Formula	Case	Method	Remark	Result
a free-standing (100) film of 6 cation layers cut from β (C2/m) Ga2O3	indexed on a 12.2 × 3.0 × 5.8 Å cell, 2×1 cell, bare, doped with 1 Sc for Ga per 35 Å² cell, dopants in the second cation layer	one-shot HSE06 on r2SCAN+rVV10 orbitals and geometries	not checked against measurements	solution energy (taking up bixbyite Sc2O3 and giving off β-Ga2O3) 0.166 eV per Sc
a free-standing (101) film of 6 cation layers cut from tetragonal (P42/nmc) ZrO2	indexed on a 3.6 × 3.6 × 5.2 Å cell, bare, doped with 2 Sc for Zr and 1 O vacancy per 45 Å² cell, dopants in the middle layers	r2SCAN on r2SCAN+rVV10 geometries	not checked against measurements; the doped film is only metastable; includes a rearrangement of a face	scandium dissolution energy (bixbyite Sc2O3 in, monoclinic ZrO2 out) 0.466 eV per Sc; doping-induced change in vacuum-level offset (absolute value) 0.36 eV